{"formula": "fluorite-type neptunium dihydride(111) surface", "case": "8.9 Å film", "xc": "PBEsol+SOC", "remark": "not the ground state; doubtful: differences from other cells or methods may come from unequal k-meshes, smearings or other settings", "γ_surf [J m-2]": 1.2}
{"formula": "BaCu2Te2(010) surface", "sg": "Pnma", "case": "6.6 Å film", "xc": "r²SCAN", "γ_surf [J m-2]": 0.5}
{"formula": "Co5NiAl6(100) surface", "sg": "P2/m", "case": "12.0 Å film", "xc": "GGA-PBEsol", "γ_surf [J m-2]": 2.2}
{"formula": "Ca2MgS3", "sg": "Immm", "case": "(001) surface, 11.6 Å film", "xc": "LDA", "remark": "doubtful: it includes the strain energy of another functional's geometry", "γ_surf [J m-2]": 1.0}